rev-vdW-DF2 run on surface reaction AlCl3* → AlCl2* + Cl* over Al3Sc(111) (Al/Sc termination) at a Me-amd coverage of 2.5 per nm², 2.03 nm² cell, Me-amd: N,N'-dimethylacetamidinate (remark: this method missed its lab check on clean surfaces' barriers; the saddle has no imaginary mode on a rigid slab; the layer rearranges into a higher form than its reference, and a lower one may exist) finished: energy of the transition state relative to the gas-phase reactant = -1.39 eV
r2SCAN+rVV10 run on acetylacetone (enol) adsorbed on diamond(111), with one H on each top C atom, undissociated, 1.14 molecules/nm² finished: deformation energy of the surface = 0.00 eV, deformation energy of the adsorbate = 0.00 eV, interaction energy of the deformed adsorbate and surface = -0.50 eV, nonlocal dispersion term of the adsorption energy = -0.39 eV
r²SCAN run on W (Im-3m, #229), ordered alloy with Ni on 1 of 16 W sites, uncharged W15Ni ordered cell, symmetry Pm-3m, pulled along [100] under uniaxial stress finished: true tensile stress (at 13.5% tensile strain) = 26.2 GPa, true tensile stress (at 15% tensile strain) = 25.9 GPa, true tensile stress (at 17.5% tensile strain) = 24.0 GPa
r²SCAN run on amorphous InGaO_x (In/Ga = 1/5), O atom (bonded to 3 Ga; 2.61 Å from the defect) at interstitial H (charge -1; as H on metal; nearest metals Ga at 1.7 Å, Ga at 1.8 Å, Ga at 2.7 Å, Ga at 3.2 Å and Ga at 3.2 Å) (remark: such values missed their lab check; a learned potential made the glass; usually not the lowest form at this charge) finished: quadrupole coupling C_Q of ¹⁷O = 5.92 MHz, field-gradient asymmetry η = 0.10
r2SCAN with semicore states run on amorphous In-Ga-Zn oxide (In:Ga:Zn = 2:3:1), Zn atom (bonded to 5 O at 1.86 to 2.22 Å), defect-free, quenched sample 7 (remark: such values missed their lab check; a learned potential made the glass) finished: quadrupole coupling C_Q of ⁶⁷Zn = -32.0 MHz
r²SCAN run on cubic Mo3Si (Pm-3n, #223), vacancy-assisted Zr migration, substitutional on the Mo site, paired with a Mo vacancy, chemical potentials limited by the elemental phases or spontaneous vacancy formation, competing compounds neglected (remark: this method missed its lab check; diffusion in real samples may be far faster) finished: activation energy of diffusion with equilibrium vacancies (Mo-rich) = 5.31 eV, activation energy of diffusion with equilibrium vacancies (Si-rich) = 4.87 eV
r²SCAN run on zinc-blende CdTe, Pb_Cd, charge +2, atom: Pb with 4 Te at 2.92 Å, part of the defect finished: Bader charge of Pb (ground state) = 0.66 e
harmonic transition-state theory on optB88-vdW//rev-vdW-DF2 run on AlH3I* → AlH3* + I* step on the (101) face of Al/Cu-terminated θ-CuAl2 (remark: the same calculation in rev-vdW-DF2 missed its lab check on barriers) finished: log10 of the forward rate constant in s⁻¹ (200 °C) = 10.6, log10 of the forward rate constant in s⁻¹ (300 °C) = 10.9, log10 of the forward rate constant in s⁻¹ (400 °C) = 11.1, log10 of the backward rate constant in s⁻¹ (300 °C, per site at unit coverages) = 8.4
r2SCAN-D4//ωB97X-D3(BJ) run on gas-phase dissociation TeCl(OtBu) → Te(OtBu) + Cl (remark: not checked against measurements) finished: bond dissociation energy at 0 K = 2.76 eV
r²SCAN run on missing Si atom near the Al2O3/4H-SiC(0001) interface, SiC side of interface 2 between C-face 4H-SiC(000-1) and Al2O3, depth 4.0 Å, site with bonds to 4 C (remark: one site in one model; a metastable level in HSE06; the defect moves or rebonds away from this site; the same calculation in HSE06 missed its lab check) finished: transition level above valence band of 4H-SiC (+2/+1) = 0.75 eV
r2SCAN+rVV10 run on clean InN(000-1)-(2×2) surface with In adatoms, reaction AlCl3(g) → AlCl2* + Cl* (dissociative adsorption; AlCl2 goes to the N rest atom and Cl to the In adatom) at an adatom and the nearest rest atom (bare In and bare N), 1.30 nm² surface cell (remark: the saddle may be that of another motion) finished: zero-point correction to the activation barrier (from the adsorbed state) = -0.01 eV, zero-point correction to the transition-state energy (relative to the separated reactants) = 0.02 eV
RPBE on rescaled r2SCAN geometries run on TiAl (P4/mmm), Br trapped at a vacancy of Ti (remark: not checked against measurements; run without spin, though r2SCAN would give the crystal moments) finished: log10 of the vacancies per host atom needed to trap half of the Br (100 °C) = -46.6, log10 of the vacancies per host atom needed to trap half of the Br (400 °C) = -26.2, log10 of the vacancies per host atom needed to trap half of the Br (800 °C) = -16.8